Calculated properties

non-crystalline In–Ga–Zn oxide with [In]:[Ga]:[Zn] = 2:2:1, O atom (bonded to 2 In, 1 Ga and 1 Zn at 1.92 to 2.28 Å), pristine, quenched model 1 by LAK on r2SCAN geometries (remark: such values missed their lab check; a learned potential made the glass) → quadrupole coupling C_Q of ¹⁷O 3.59 MHz
InGaZnO4 (amorphous), O atom (bonded to 2 In and 2 Ga; 3.60 Å from the defect) at interstitial H (charge -1; as H on metal; nearest metals Zn at 1.7 Å, In at 2.1 Å, Zn at 2.9 Å, Ga at 3.0 Å and In at 3.2 Å) by r2SCAN (remark: such values missed their lab check; a learned potential made the glass; usually not the lowest form at this charge; includes a lasting rearrangement of the glass) → quadrupole coupling C_Q of ¹⁷O -2.65 MHz, field-gradient asymmetry η 0.45
amorphous indium zinc oxide with an atomic In:Zn ratio of 1:1, O atom (neighbours Zn at 1.94 Å (which has 4 O), Zn at 1.97 Å (4 O), In at 2.13 Å (6 O); 2.43 Å from the defect) at an O vacancy (charge +2; the missing O was bonded to 4 In; nearest metals In at 2.1 Å, In at 2.3 Å, In at 2.3 Å, In at 2.6 Å and Zn at 3.0 Å) by LAK on r2SCAN geometries (remark: such values missed their lab check; a learned potential made the glass) → quadrupole coupling C_Q of ¹⁷O 3.51 MHz, field-gradient asymmetry η 0.72
non-crystalline In–Ga–Zn oxide with [In]:[Ga]:[Zn] = 1:1:4, O atom (bonded to 1 Ga and 2 Zn at 1.82 to 1.94 Å), pristine, quenched model 3 by LAK on r2SCAN geometries (remark: such values missed their lab check; a learned potential made the glass) → quadrupole coupling C_Q of ¹⁷O 3.76 MHz
amorphous indium zinc oxide with an atomic In:Zn ratio of 2:1, O atom (bonded to 4 In at 2.16 to 2.32 Å), pristine, quenched model 1 by r2SCAN with semicore states (remark: such values missed their lab check; a learned potential made the glass) → quadrupole coupling C_Q of ¹⁷O -1.95 MHz
non-crystalline In–Ga–Zn oxide with [In]:[Ga]:[Zn] = 5:1:6, O atom (neighbours Zn at 2.00 Å (which has 5 O), In at 2.16 Å (6 O), In at 2.20 Å (6 O), In at 2.21 Å (6 O); 3.61 Å from the defect) at an O vacancy holding one H (charge -1; as H on metal; the missing O was bonded to 4 In; nearest metals In at 1.7 Å, In at 2.2 Å, In at 2.3 Å, In at 2.6 Å and In at 3.7 Å) by LAK on r2SCAN geometries (remark: such values missed their lab check; a learned potential made the glass; it may ionize in a larger cell; metals trap two of the electrons, and in HSE06 such forms are almost never as stable as charge +1) → quadrupole coupling C_Q of ¹⁷O 2.32 MHz, field-gradient asymmetry η 0.03
non-crystalline In–Ga–Zn oxide with [In]:[Ga]:[Zn] = 1:4:1, O atom (bonded to 3 Ga; 3.81 Å from the defect) at interstitial H (charge -1; as a hydroxyl; nearest metals Ga at 2.4 Å, Zn at 2.5 Å, Zn at 2.5 Å, Ga at 2.8 Å and In at 3.0 Å) by LAK on r2SCAN geometries (remark: such values missed their lab check; a learned potential made the glass; it may ionize in a larger cell; metals trap two of the electrons, and in HSE06 such forms are almost never as stable as charge +1) → quadrupole coupling C_Q of ¹⁷O 5.25 MHz
non-crystalline In–Ga–Zn oxide with [In]:[Ga]:[Zn] = 3:1:2, O atom (bonded to 2 In and 2 Zn; 2.83 Å from the defect) at interstitial H (charge +1; as a hydroxyl; nearest metals Zn at 2.3 Å, Zn at 2.5 Å, Zn at 2.5 Å, In at 2.6 Å and In at 2.7 Å) by LAK on r2SCAN geometries (remark: such values missed their lab check; a learned potential made the glass) → quadrupole coupling C_Q of ¹⁷O 3.05 MHz
non-crystalline In–Ga–Zn oxide with [In]:[Ga]:[Zn] = 1:3:2, O atom (bonded to 2 In and 2 Zn at 1.93 to 2.28 Å), pristine, quenched model 1 by LAK on r2SCAN geometries (remark: such values missed their lab check; a learned potential made the glass) → quadrupole coupling C_Q of ¹⁷O 2.59 MHz
non-crystalline In–Ga–Zn oxide with [In]:[Ga]:[Zn] = 10:1:1, O atom (bonded to 2 In and 1 Ga; 2.84 Å from the defect) at interstitial H (charge -1; as H on metal; nearest metals In at 1.8 Å, In at 2.1 Å, Ga at 2.9 Å, In at 3.6 Å and In at 3.7 Å) by HSE06 on r2SCAN geometries (remark: such values missed their lab check; a learned potential made the glass; usually not the lowest form at this charge) → quadrupole coupling C_Q of ¹⁷O 5.45 MHz
non-crystalline In–Ga–Zn oxide with [In]:[Ga]:[Zn] = 1:1:2, O atom (bonded to 2 In, 1 Ga and 1 Zn; 3.78 Å from the defect) at interstitial H (charge -1; as H on metal; nearest metals Zn at 1.8 Å, In at 1.9 Å, Zn at 2.9 Å, Ga at 3.0 Å and Zn at 3.2 Å) by LAK on r2SCAN geometries (remark: such values missed their lab check; a learned potential made the glass; usually not the lowest form at this charge; the sign means little, as η is near 1) → quadrupole coupling C_Q of ¹⁷O -3.39 MHz
non-crystalline In–Ga–Zn oxide with [In]:[Ga]:[Zn] = 2:1:1, O atom (bonded to 2 In and 1 Ga; 2.73 Å from the defect) at interstitial H (charge +1; as a hydroxyl; nearest metals Ga at 2.4 Å, In at 2.5 Å, Zn at 2.6 Å, In at 2.6 Å and Zn at 3.0 Å) by LAK on r2SCAN geometries (remark: such values missed their lab check; a learned potential made the glass) → quadrupole coupling C_Q of ¹⁷O 3.72 MHz
amorphous indium gallium oxide with an atomic In:Ga ratio of 1:1, O atom (bonded to 1 In and 2 Ga; 3.03 Å from the defect) at interstitial H (charge -1; as H on metal; nearest metals Ga at 1.7 Å, In at 2.0 Å, Ga at 2.7 Å, In at 3.3 Å and In at 3.3 Å) by HSE06 on r2SCAN geometries (remark: such values missed their lab check; a learned potential made the glass; usually not the lowest form at this charge) → quadrupole coupling C_Q of ¹⁷O 5.78 MHz
non-crystalline In–Ga–Zn oxide with [In]:[Ga]:[Zn] = 4:1:1, O atom (bonded to 3 In and 1 Zn; to 2 In and 1 Zn without the defect; 3.86 Å from the defect) at an O vacancy holding one H (charge +1; as H on metal; the missing O was bonded to 3 In and 1 Zn; nearest metals Zn at 1.9 Å, In at 2.1 Å, In at 2.2 Å, In at 2.4 Å and In at 3.6 Å) by HSE06 on r2SCAN geometries (remark: such values missed their lab check; a learned potential made the glass) → quadrupole coupling C_Q of ¹⁷O -1.85 MHz
non-crystalline In–Ga–Zn oxide with [In]:[Ga]:[Zn] = 5:1:3, O atom (bonded to 3 In and 1 Zn at 1.95 to 2.29 Å), pristine, quenched model 1 by LAK on r2SCAN geometries (remark: such values missed their lab check; a learned potential made the glass) → quadrupole coupling C_Q of ¹⁷O -2.06 MHz
non-crystalline In–Ga–Zn oxide with [In]:[Ga]:[Zn] = 4:2:3, O atom (bonded to 1 In, 1 Ga and 1 Zn; 2.06 Å from the defect) at interstitial H (charge +1; as a hydroxyl; nearest metals Zn at 2.3 Å, Zn at 2.4 Å, Zn at 2.4 Å, In at 2.5 Å and Ga at 3.0 Å) by HSE06 on r2SCAN geometries (remark: such values missed their lab check; a learned potential made the glass) → quadrupole coupling C_Q of ¹⁷O 4.80 MHz
amorphous gallium zinc oxide with an atomic Ga:Zn ratio of 1:2, O atom (bonded to 4 Zn at 1.94 to 2.12 Å), pristine, quenched model 1 by LAK on r2SCAN geometries (remark: such values missed their lab check; a learned potential made the glass) → quadrupole coupling C_Q of ¹⁷O 4.65 MHz
non-crystalline In–Ga–Zn oxide with [In]:[Ga]:[Zn] = 1:3:6, O atom (bonded to 1 In, 1 Ga and 1 Zn; 3.62 Å from the defect) at interstitial H (charge -1; as a hydroxyl; nearest metals Ga at 2.4 Å, Zn at 2.6 Å, In at 2.7 Å, In at 2.7 Å and Zn at 3.0 Å) by HSE06 on r2SCAN geometries (remark: such values missed their lab check; a learned potential made the glass; metals trap two of the electrons, and in HSE06 such forms are almost never as stable as charge +1) → quadrupole coupling C_Q of ¹⁷O 3.76 MHz